With PBEsol, we obtain for V3WC4 (space group P-3m1) a formation energy of -0.16 eV atom⁻¹.
Calculations on MoSiC2 (space group P-4m2) with PET-MAD-S 1.6 (machine-learned potential) yield a formation energy of 0.32 eV atom⁻¹.
With PET-OMAD-S (machine-learned potential), we obtain for wurtzite AlAs (space group P63mc) a formation energy of -0.43 eV atom⁻¹. In the lab, AlAs (F-43m) shows a formation enthalpy of -0.607 eV/atom.
With PET-OMAD-S (machine-learned potential), we obtain for Ta3W2C3Si2 (space group R3m) a formation energy of -0.31 eV atom⁻¹.
With LDA, we obtain for orthorhombic InS (space group Pnnm) (started as Pnnm) a formation energy of -0.69 eV atom⁻¹. Experiment gives it a formation enthalpy of -133.9 kJ/mol, or -0.6939 eV/atom (298 K).
Calculations on BN (space group P-6m2) (started as P-6m2) with PET-OMat-S (machine-learned potential) (remark: doubtful: it includes the strain energy of another functional's geometry) yield a formation energy of -1.32 eV atom⁻¹. When BN (hexagonal, P63/mmc) is measured, the formation enthalpy is -254.4 kJ/mol (298 K).
Calculations on Al2Ga2PAs3 (space group Cm) with PBEsol yield a formation energy of -0.39 eV atom⁻¹.
With rSCAN, we obtain for ZnMgO2 (space group R3m) a formation energy of -2.30 eV atom⁻¹.
Calculations on PbZrBa2O6 (space group P4/mmm) with PBEsol (remark: doubtful: it includes the strain energy of another functional's geometry) yield a formation energy of -2.56 eV atom⁻¹.
Calculations on As2SeTe2 (space group R-3m) with MS2 (remark: doubtful: it includes the strain energy of another functional's geometry) yield a formation energy of -0.04 eV atom⁻¹.
With PBEsol, we obtain for WTiO4 (space group Cmmm) a formation energy of -2.52 eV atom⁻¹.
Calculations on Ga2BC2 (space group I4/mmm) with optB88-vdW (remark: doubtful: it includes the strain energy of another functional's geometry) yield a formation energy of 0.64 eV atom⁻¹.
Calculations on NbRb2PAs (space group Immm) with PBE (remark: doubtful: it includes the strain energy of another functional's geometry) yield a formation energy of -0.03 eV atom⁻¹.
Calculations on GeCO4 (space group C2) with MACE-MPA-0+D3(BJ) (machine-learned potential) yield a formation energy of -1.49 eV atom⁻¹.
Calculations on GeSb2STe3 (space group R3m) with rev-vdW-DF2 yield a formation energy of -0.16 eV atom⁻¹.
Calculations on NbTa2PO10 (space group Amm2) with PBE yield a formation energy of -2.48 eV atom⁻¹.
With PBE, we obtain for NiCoMnSi (space group F-43m) a formation energy of -0.34 eV atom⁻¹.
With LDA, we obtain for RuHfSr2O6 (space group I4/m) (remark: doubtful: it includes the strain energy of another functional's geometry) a formation energy of -3.00 eV atom⁻¹.
Calculations on CoAgSi2 (space group Pmc21) with LDA (remark: doubtful: it includes the strain energy of another functional's geometry) yield a formation energy of -0.15 eV atom⁻¹.
Calculations on Mg3Mn20B6 (space group Fm-3m) with PBE yield a formation energy of -0.12 eV atom⁻¹.
With LDA, we obtain for Nb3ZrO8 (space group Pmmm) (remark: doubtful: it includes the strain energy of another functional's geometry) a formation energy of -3.11 eV atom⁻¹.
Calculations on GaInAsSb (space group Pmm2) with optB88-vdW (remark: doubtful: it includes the strain energy of another functional's geometry) yield a formation energy of -0.14 eV atom⁻¹.
Calculations on AlSc3O6 (space group Cm) with PBEsol yield a formation energy of -3.40 eV atom⁻¹.
With PBE, we obtain for Mg6ZnS7 (space group R-3m) a formation energy of -1.31 eV atom⁻¹.